CuCoPdO4 (copper cobalt palladium oxide) in Imma; DFT-HSE06; theoretical band gap 1.06 eV
Cl1 O2 S1 Tl1 in P2_1; r2SCAN+rVV10; E_f -1.10 eV atom⁻¹
C10H5BrCl2N2 in P2_1; r2SCAN+rVV10; electron DOS effective mass 6.7 m0; effective density of states in the conduction band at room temperature 4.3e+20 cm⁻³; energy of the next conduction band above the lowest one 0.17 eV; hole effective mass m_p* 4.3 m0; effective hole mass for density of states calculations 5.2 m0; valence-band effective DOS at room temperature 2.9e+20 cm⁻³
Ni-Fe-Al compound Ni2FeAl in Fm-3m; DFT-r2SCAN; bare intraband plasma frequency ħω_p 6.54 eV; first (lowest) plasmon energy 16.46 eV; solar-weighted absorptance of an optically thick sample 39 %; daylight transmission at 10 nm thickness 22 %; average interband ε₂ between 800 and 2500 nm 9.1
In-Ga-Sn compound In8GaSn2 in Immm; DFT-r2SCAN; colour parameter L* 95; CIE a* 0.00; b* (CIELAB color) 0.00; chroma (C*_ab) 0.00
K4Mg3MnF12 in Im-3m; r2SCAN+U; VBM offset between the two spin channels 2.81 eV; conduction band edge splitting ΔE_c between spin channels 0.27 eV
RaGdCuO2(BO3) in P4bm; DFT-r2SCAN; electron eff. mass (ab plane) 0.68 m0; electron mass parallel to the c-axis 44 m0
Zr6PtBi in Pm-3; DFT-r2SCAN; shear elastic modulus 57.0 GPa; Young modulus 147 GPa; lateral contraction ratio ν 0.29; density 9.20 g/cc; hydrostatic bulk modulus 119 GPa; universal anisotropy 0.41
YCmZr2O7 in Imma; r2SCAN shifted to the HSE06 gap; threshold energy for direct absorption of 1 per micrometer 4.77 eV; theoretical onset–gap separation (E_onset − E_gap) 0.69 eV; threshold energy for direct absorption of 10 per micrometer 6.10 eV; direct optical absorption coefficient α at λ = 589 nm 0.00 per μm; photovoltaic efficiency limit of a 0.5 μm film from direct optical transitions 0.0 %
Bi2 Ge2 Mg5 in Cmce; DFT-r2SCAN; interband contribution to ε_2 at 3 eV 23; interband contribution to ε_2 at 5 eV 6.0
Hf4Cr2In5 in P2/m; DFT-r2SCAN; E_f -0.12 eV atom⁻¹
La5Si3 (lanthanum silicide) in P6_3/mcm; DFT-r2SCAN; electronic density of states at the Fermi level N(E_F) 0.69 per eV per atom
Pd5AuP in P4/mmm; DFT-r2SCAN; cell volume per atom 15.3 Å3/atom
Ag3 Ni1 O8 P2 in C2/m; r2SCAN+U; partial DOS of Ag 4d states at E_F per eV and Ag atom 0.63; partial DOS of Ni 3d states at E_F per eV and Ni atom 0.035; partial DOS of P 3p states at E_F per eV and P atom 0.012; partial DOS of O 2p states at E_F per eV and O atom 0.20
Zr4C2BiP in P-6m2; DFT-r2SCAN; E_F-referenced center of mass of the occupied Bi 6p partial DOS -3.55 eV; electron occupation of the 3p subshell per phosphorus atom 3.8; E_F-referenced center of mass of the occupied P 3p partial DOS -2.93 eV
Ca2Eu2Bi2O (calcium europium bismuth oxide) in I4/mmm; DFT-HSE06; theoretical direct gap E_g^dir 0.63 eV
Rb2VCl4 (rubidium vanadium chloride) in I4/mmm; r2SCAN+U+rVV10; E_f -2.00 eV atom⁻¹
Br1 Cl2 Mn1 Rb1 in R-3m; r2SCAN+U+rVV10; unsigned quadrupole coupling constant (QCC) of Cl 10.6 MHz; highest NQR transition frequency for Cl 5.65 MHz
Sr2Cu3Ge5 (strontium copper germanide) in Ibam; DFT-r2SCAN; real part of the relative permittivity at 633 nm -0.53; Im(ε) at 633 nm 16
Cl1 H2 I3 Np2 in P3m1; r2SCAN+rVV10; minimum Np–H interatomic distance 2.34 Å; minimum Np–Cl interatomic distance 2.88 Å; minimum H–I interatomic distance 3.16 Å; minimum Np–I interatomic distance 3.19 Å
FeNiP (iron nickel phosphide) in P4/nmm; DFT-r2SCAN; electronic density of states at the Fermi level N(E_F) 0.29 per eV per atom
Y-Pt-Cu compound Y6Pt5Cu in Immm; DFT-r2SCAN; average partial charge on yttrium by Bader partitioning 1.72 e; average partial charge on platinum by Bader partitioning -1.87 e; average partial charge on copper by Bader partitioning -0.99 e
B5 Cu1 Lu1 O10 in Ibam; r2SCAN+U; electron occupation of the 5d subshell per lutetium atom 1.1; mean energy of the filled lutetium 5d states measured from the valence band edge -3.78 eV; electron occupation of the 4f subshell per lutetium atom 14; mean energy of the filled lutetium 4f states measured from the valence band edge -2.02 eV; electron occupation of the 3d subshell per copper atom 9.2; mean energy of the filled copper 3d states measured from the valence band edge -3.00 eV
Mg6AgAl2 in P-62m; DFT-r2SCAN; reflectance at 450 nm 84 %; reflectance at 550 nm 82 %; reflectance at 633 nm 83 %; reflectance at 650 nm 83 %
Mg-Zn-Ga compound Mg8Zn2Ga3 in Cmmm; DFT-r2SCAN; electron occupation of the 3d subshell per zinc atom 10; E_F-referenced center of mass of the occupied Zn 3d partial DOS -7.58 eV; electron occupation of the 4s subshell per gallium atom 1.7; E_F-referenced center of mass of the occupied Ga 4s partial DOS -6.08 eV; electron occupation of the 4p subshell per gallium atom 3.4; E_F-referenced center of mass of the occupied Ga 4p partial DOS -2.43 eV
BaTaV2O8 (barium tantalum vanadium oxide) in P1; r2SCAN+U; hole band mass in a direction inclined at 4° to [100] 3.6 m0; hole mass 5° off the (010) normal 24 m0; hole effective mass at 2° from the c* axis 29 m0
Rb2Na4Co2O5 (rubidium sodium cobalt oxide) in P4_2/mnm; r2SCAN+U shifted to the HSE06 gap; threshold energy for direct absorption of 1 per micrometer 3.60 eV; theoretical onset–gap separation (E_onset − E_gap) 0.38 eV; threshold energy for direct absorption of 10 per micrometer 4.30 eV; direct optical absorption coefficient α at λ = 589 nm 0.00 per μm; photovoltaic efficiency limit of a 0.5 μm film from direct optical transitions 1.0 %
NASICON-type AgSn2(PO4)3, 119Sn Mössbauer spectroscopy; DFT-r2SCAN; Sn isomer shift relative to CaSnO3 or SnO2 -0.37 mm/s; nuclear quadrupole splitting of Sn 0.02 mm/s; tin electric field gradient (V_zz) -0.23 ×10²¹ V/m²; EFG asymmetry (Sn) 0.00
KNaGa2I4 in P2/m; DFT-HSE06; theoretical band gap 3.16 eV
LaIrSi3 in I4mm; DFT-r2SCAN; interband contribution to ε_2 at 3 eV 17; interband contribution to ε_2 at 5 eV 11
RbKSnSeS2 in P-1; r2SCAN+rVV10; ratio of bulk modulus to shear modulus 2.40; longitudinal speed of sound 2.90 km s⁻¹; shear sound velocity 1.50 km s⁻¹; mean sound velocity v_m 1.68 km s⁻¹; T_Debye 158 K; minimum lattice thermal conductivity κ_min 0.33 W/(m·K)
Mg-Ta-Pd compound MgTa2Pd9 in I4/mmm; DFT-r2SCAN; average interband ε₂ between 800 and 2500 nm 37